Calculated properties

Compound  Symmetry  Functional  Calculated band gap [eV]  measured
ordered In$_{0.5}$Ga$_{0.5}$Sb  Cm  r2SCAN+SOC  0.00  In0.5Ga0.5Sb (alloy, F-43m): band gap = 0.34 eV